{"formula": "trigonal ScAl6GaP8", "sg": "No. 156", "xc": "PBEsol", "lowest ω_opt(Γ) (< 0 if imaginary) [1/cm]": 17.16}
{"formula": "Fe7Ni", "sg": "I4/mmm", "xc": "HSE12s", "electronic density of states near the Fermi level (within about 0.2 eV) [states/eV per atom]": 0.314, "spin polarisation of the electronic states near the Fermi level [%]": -36.01, "maximum atom-resolved spin moment [μB]": 3.187}
{"formula": "NiPd2Fe", "sg": "P4/mmm", "case": "+2% biaxial strain in the (001) plane, other dimensions held", "xc": "PBEsol+DMFT", "calculated band gap [eV]": 0.00}
{"formula": "Hf3Au", "sg": "P4/mmm", "xc": "r2SCAN", "electronic density of states near the Fermi level (within about 0.2 eV) [states/eV per atom]": 0.768, "average v_F [10⁵ m/s]": 2.771}
{"formula": "tetragonal CrNi5P", "sg": "No. 123", "xc": "OFR2", "calculated band gap [eV]": 0.00}
{"formula": "orthorhombic RbPbIBr2", "sg": "No. 36", "xc": "AM05", "calculated lowest direct bandgap [eV]": 2.721}
{"formula": "Pb4SSe2Te", "sg": "Cmmm", "xc": "PET-OMAD-S (machine-learned potential)", "cell volume per atom [Å³/atom]": 28.9}
{"formula": "orthorhombic SrMgO2", "sg": "No. 63", "xc": "HSE06+BSE", "E_b (lowest direct exciton) [eV]": 0.632, "energy of the first bright exciton [eV]": 4.554, "n_BSE(589 nm)": 1.906}
{"formula": "cubic Sn3MgS4", "sg": "No. 221", "xc": "r2SCAN", "Poisson's ratio (Voigt–Reuss–Hill average)": 0.262, "v_L (polycrystal) [km/s]": 4.864, "v_t (polycrystal) [km/s]": 2.761, "elastic Debye temperature θ_D [K]": 321.6}
{"formula": "Ga5N2P2As", "sg": "Imm2", "case": "+1% uniaxial strain along [010]", "xc": "PBEsol", "cell volume per atom [Å³/atom]": 16.6}
{"formula": "T′-phase lanthanum cuprate", "case": "under biaxial strain of +1.6% in the (100) plane", "xc": "MS2", "electronic density of states near the Fermi level (within about 0.2 eV) [states/eV per atom]": 0.106}
{"formula": "orthorhombic SrAuIn", "sg": "No. 62", "case": "under biaxial strain of +0.75% in the (001) plane", "xc": "r2SCAN", "electronic density of states near the Fermi level (within about 0.4 eV) [states/eV per atom]": 0.471, "E_strain [meV/atom]": 0.520, "direction-averaged in-plane stress σ_ip (positive for tension) [GPa]": 0.405}